Computed values

formula  symmetry  case  theory  m$_h$* (harmonic average over directions) [m0]
InHg$_2$LiSe$_2$S$_2$  P-4  +2% biaxial strain in the (001) plane  mBEEF  0.398